First-principles data

At the GGA-PBEsol level, Fe1 Ir1 Se3 (Cmc21) (on the lattice of FeCoSe3) shows a calculated band-gap energy of 0.0 eV. According to SCAN, Ni1 Rh2 Ti3 (P-3m1) has a calculated band-gap energy of 0.0 eV. According to HSE, IrRh6Cd (P4/mmm) has a calculated band-gap energy of 0.0 eV. According to HSE, Fe4 Si4 U1 (I4/m) (remark: not the ground state) has a calculated band-gap energy of 0.0 eV.